Simulation summary

Q: What does r2SCAN give for KPt6AgB2 (space group P6/mmm, No. 191)?
A: The Pt 5d partial density of states at the Fermi level per eV per Pt atom is 0.34, the Ag 4d partial density of states at the Fermi level per eV per Ag atom is 0.033 and the B 2p partial density of states at the Fermi level per eV per B atom is 0.16.

Q: What does r2SCAN give for MgTaCo2 (space group Fm-3m, No. 225)?
A: The Ta 5d partial density of states at the Fermi level per eV per Ta atom is 0.34 and the Co 3d partial density of states at the Fermi level per eV per Co atom is 0.23.

Q: What does r2SCAN+rVV10 give for Mg5Bi2 (space group C2/c, No. 15)?
A: The Bi 6s partial density of states at the Fermi level per eV per Bi atom is 0.021 and the Bi 6p partial density of states at the Fermi level per eV per Bi atom is 0.36.

Task: estimate the r2SCAN result for Zr11Co4Zn9 (space group Cmmm, No. 65).
Answer: Zr 4d partial density of states at the Fermi level per eV per Zr atom 0.72, Co 3d partial density of states at the Fermi level per eV per Co atom 0.53 and Zn 3d partial density of states at the Fermi level per eV per Zn atom 0.012

Task: estimate the r2SCAN result for CuNiS2 (space group I-42d, No. 122).
Answer: Cu 3d partial density of states at the Fermi level per eV per Cu atom 0.32, Ni 3d partial density of states at the Fermi level per eV per Ni atom 1.03 and S 3p partial density of states at the Fermi level per eV per S atom 0.50

Task: estimate the r2SCAN result for ScTiSi2 (space group Amm2).
Answer: Sc 3d partial density of states at the Fermi level per eV per Sc atom 0.51, Ti 3d partial density of states at the Fermi level per eV per Ti atom 0.97 and Si 3p partial density of states at the Fermi level per eV per Si atom 0.065

Task: estimate the r2SCAN result for YRhPd4 (space group Cmmm, No. 65).
Answer: Y 4d partial density of states at the Fermi level per eV per Y atom 0.23, Pd 4d partial density of states at the Fermi level per eV per Pd atom 0.66 and Rh 4d partial density of states at the Fermi level per eV per Rh atom 1.25

Q: What does r2SCAN give for NbVAl2 (space group P4/mmm, No. 123)?
A: The Nb 4d partial density of states at the Fermi level per eV per Nb atom is 0.41, the V 3d partial density of states at the Fermi level per eV per V atom is 0.62 and the Al 3p partial density of states at the Fermi level per eV per Al atom is 0.12.

Task: estimate the r2SCAN result for Ca2Pt2Al3 (space group C2/m, No. 12).
Answer: Ca 3d partial density of states at the Fermi level per eV per Ca atom 0.28, Pt 5d partial density of states at the Fermi level per eV per Pt atom 0.13 and Al 3p partial density of states at the Fermi level per eV per Al atom 0.33

Task: estimate the r2SCAN result for HfPdAg (space group P4/nmm, No. 129).
Answer: Hf 5d partial density of states at the Fermi level per eV per Hf atom 0.49, Pd 4d partial density of states at the Fermi level per eV per Pd atom 0.086 and Ag 4d partial density of states at the Fermi level per eV per Ag atom 0.023

Q: What does r2SCAN give for Y2HfCo9 (space group R-3m, No. 166)?
A: The Y 4d partial density of states at the Fermi level per eV per Y atom is 0.39, the Hf 5d partial density of states at the Fermi level per eV per Hf atom is 0.78 and the Co 3d partial density of states at the Fermi level per eV per Co atom is 1.19.

Task: estimate the r2SCAN result for Y6Fe2Sb (space group Immm, No. 71).
Answer: Y 4d partial density of states at the Fermi level per eV per Y atom 0.61, Fe 3d partial density of states at the Fermi level per eV per Fe atom 0.50, Sb 5s partial density of states at the Fermi level per eV per Sb atom 0.019 and Sb 5p partial density of states at the Fermi level per eV per Sb atom 0.10

Q: What does r2SCAN give for Ni6IrZn5 (space group Immm, No. 71)?
A: The Ni 3d partial density of states at the Fermi level per eV per Ni atom is 0.76, the Ir 5d partial density of states at the Fermi level per eV per Ir atom is 1.60 and the Zn 3d partial density of states at the Fermi level per eV per Zn atom is 0.014.

Task: estimate the r2SCAN result for PdAl (space group P213).
Answer: Pd 4d partial density of states at the Fermi level per eV per Pd atom 0.14 and Al 3p partial density of states at the Fermi level per eV per Al atom 0.27

Task: estimate the r2SCAN result for Y3Ir2Ga (space group P4/mmm, No. 123).
Answer: Y 4d partial density of states at the Fermi level per eV per Y atom 0.26, Ir 5d partial density of states at the Fermi level per eV per Ir atom 0.54, Ga 4s partial density of states at the Fermi level per eV per Ga atom 0.043 and Ga 4p partial density of states at the Fermi level per eV per Ga atom 0.30

Q: What does r2SCAN give for Sc3Ru3Ge2Si (space group P-62m, No. 189)?
A: The Sc 3d partial density of states at the Fermi level per eV per Sc atom is 0.23, the Ru 4d partial density of states at the Fermi level per eV per Ru atom is 0.32, the Ge 4s partial density of states at the Fermi level per eV per Ge atom is 0.007, the Ge 4p partial density of states at the Fermi level per eV per Ge atom is 0.16 and the Si 3p partial density of states at the Fermi level per eV per Si atom is 0.051.

Task: estimate the r2SCAN result for La2Ag3Au (space group Pmm2).
Answer: La 5d partial density of states at the Fermi level per eV per La atom 1.33, La 4f partial density of states at the Fermi level per eV per La atom 0.16, Ag 4d partial density of states at the Fermi level per eV per Ag atom 0.039 and Au 5d partial density of states at the Fermi level per eV per Au atom 0.059

Q: What does r2SCAN+rVV10 give for Ba2MnSbSe5 (space group Cmc2_1, No. 36)?
A: The Ba 5d partial density of states at the Fermi level per eV per Ba atom is 0.066, the Mn 3d partial density of states at the Fermi level per eV per Mn atom is 0.58, the Sb 5s partial density of states at the Fermi level per eV per Sb atom is 0.17, the Sb 5p partial density of states at the Fermi level per eV per Sb atom is 0.044 and the Se 4p partial density of states at the Fermi level per eV per Se atom is 0.52.

Task: estimate the r2SCAN result for WFePt4 (space group P4/mmm).
Answer: W 5d partial density of states at the Fermi level per eV per W atom 0.75, Fe 3d partial density of states at the Fermi level per eV per Fe atom 0.78 and Pt 5d partial density of states at the Fermi level per eV per Pt atom 0.36

Task: estimate the r2SCAN result for Sc2MnIr3Si4 (space group P-4m2).
Answer: Sc 3d partial density of states at the Fermi level per eV per Sc atom 0.82, Mn 3d partial density of states at the Fermi level per eV per Mn atom 0.54, Ir 5d partial density of states at the Fermi level per eV per Ir atom 0.42 and Si 3p partial density of states at the Fermi level per eV per Si atom 0.32

Task: estimate the r2SCAN result for Rh6Cu5Sb (space group Cmmm, No. 65).
Answer: Rh 4d partial density of states at the Fermi level per eV per Rh atom 1.53, Cu 3d partial density of states at the Fermi level per eV per Cu atom 0.51, Sb 5s partial density of states at the Fermi level per eV per Sb atom 0.037 and Sb 5p partial density of states at the Fermi level per eV per Sb atom 0.14

Task: estimate the r2SCAN result for TaRhGe (space group Pnma, No. 62).
Answer: Ta 5d partial density of states at the Fermi level per eV per Ta atom 0.24, Rh 4d partial density of states at the Fermi level per eV per Rh atom 0.21, Ge 4s partial density of states at the Fermi level per eV per Ge atom 0.002 and Ge 4p partial density of states at the Fermi level per eV per Ge atom 0.039

Task: estimate the r2SCAN result for LaRuCuGa2 (space group P4/nmm).
Answer: La 5d partial density of states at the Fermi level per eV per La atom 0.63, La 4f partial density of states at the Fermi level per eV per La atom 0.091, Ru 4d partial density of states at the Fermi level per eV per Ru atom 0.81, Cu 3d partial density of states at the Fermi level per eV per Cu atom 0.11, Ga 4s partial density of states at the Fermi level per eV per Ga atom 0.046 and Ga 4p partial density of states at the Fermi level per eV per Ga atom 0.47

Task: estimate the r2SCAN result for ScMgCoPt (space group F-43m, No. 216).
Answer: Sc 3d partial density of states at the Fermi level per eV per Sc atom 0.47, Co 3d partial density of states at the Fermi level per eV per Co atom 0.23 and Pt 5d partial density of states at the Fermi level per eV per Pt atom 0.063

Q: What does r2SCAN give for Ba2ZnGa4Si3 (space group P-4m2)?
A: The Ba 5d partial density of states at the Fermi level per eV per Ba atom is 0.22, the Zn 3d partial density of states at the Fermi level per eV per Zn atom is 0.008, the Ga 4s partial density of states at the Fermi level per eV per Ga atom is 0.078, the Ga 4p partial density of states at the Fermi level per eV per Ga atom is 0.23 and the Si 3p partial density of states at the Fermi level per eV per Si atom is 0.15.

Q: What does r2SCAN give for Hf4FeCu (space group P4/mmm, No. 123)?
A: The Hf 5d partial density of states at the Fermi level per eV per Hf atom is 0.66, the Fe 3d partial density of states at the Fermi level per eV per Fe atom is 0.66 and the Cu 3d partial density of states at the Fermi level per eV per Cu atom is 0.083.

Q: What does r2SCAN give for CaNiCuGa (space group R3m, No. 160)?
A: The Ca 3d partial density of states at the Fermi level per eV per Ca atom is 0.25, the Ni 3d partial density of states at the Fermi level per eV per Ni atom is 0.52, the Cu 3d partial density of states at the Fermi level per eV per Cu atom is 0.11, the Ga 4s partial density of states at the Fermi level per eV per Ga atom is 0.038 and the Ga 4p partial density of states at the Fermi level per eV per Ga atom is 0.61.

Q: What does r2SCAN give for TiVNi (space group P4/nmm, No. 129)?
A: The Ti 3d partial density of states at the Fermi level per eV per Ti atom is 0.74, the V 3d partial density of states at the Fermi level per eV per V atom is 0.98 and the Ni 3d partial density of states at the Fermi level per eV per Ni atom is 0.36.

Q: What does r2SCAN give for Ca4CuIn (space group C2/c, No. 15)?
A: The Ca 3d partial density of states at the Fermi level per eV per Ca atom is 0.46, the Cu 3d partial density of states at the Fermi level per eV per Cu atom is 0.046, the In 5s partial density of states at the Fermi level per eV per In atom is 0.017 and the In 5p partial density of states at the Fermi level per eV per In atom is 0.77.

Task: estimate the r2SCAN result for BaNiS2 (space group P4/nmm, No. 129).
Answer: Ba 5d partial density of states at the Fermi level per eV per Ba atom 0.057, Ni 3d partial density of states at the Fermi level per eV per Ni atom 0.62 and S 3p partial density of states at the Fermi level per eV per S atom 0.23

Q: What does r2SCAN give for Zr3TiCu2 (space group P4/mmm, No. 123)?
A: The Zr 4d partial density of states at the Fermi level per eV per Zr atom is 1.14, the Ti 3d partial density of states at the Fermi level per eV per Ti atom is 1.11 and the Cu 3d partial density of states at the Fermi level per eV per Cu atom is 0.14.

Task: estimate the r2SCAN result for La3Co3Ga (space group Cmcm, No. 63).
Answer: La 5d partial density of states at the Fermi level per eV per La atom 0.53, La 4f partial density of states at the Fermi level per eV per La atom 0.075, Co 3d partial density of states at the Fermi level per eV per Co atom 0.47, Ga 4s partial density of states at the Fermi level per eV per Ga atom 0.029 and Ga 4p partial density of states at the Fermi level per eV per Ga atom 0.50